Simulation summary

1. PdNiInSb in P4mm: RPA@r2SCAN formation energy from the elements -0.19 eV per atom
2. ZrRu3Ge2Si2 in Pm: HSE06 (remark: doubtful: it includes the strain energy of another functional's geometry) formation energy from the elements -0.42 eV per atom
3. rhombohedral Ag3GeF7 in R3m, no. 160: LDA (remark: doubtful: it includes the strain energy of another functional's geometry) formation energy from the elements -1.68 eV per atom
4. orthorhombic InGa2Al3N6 in Amm2, no. 38: WC (remark: doubtful: it includes the strain energy of another functional's geometry) formation energy from the elements -0.83 eV per atom